When K4CoP2 (R-3m) is calculated with DFT-PBEsol, the mean atomic volume is 32.3 Å³/atom.